First-principles data

Q: What does rev-vdW-DF2 give for the band of the symmetric C-H stretch of CH2 bonded to C and N (mixed with the symmetric C-H stretch of CH3 bonded to C; 2 modes per cell) at the reacting site after the step O-SiMe3* + SiH2(NEt2)2 → O-SiH2(NEt2)* + SiMe3(NEt2) (earlier: SiMe3(NMe2) binds at O-H and loses NMe2 as HNMe2) on α-cristobalite SiO2(101) with 4.9 single silanols per nm² (1.6 nm² cell) (remark: the product may have lower forms)?
A: The mean internuclear distance r of the bonds taking part in the stretch is 1.106 Å.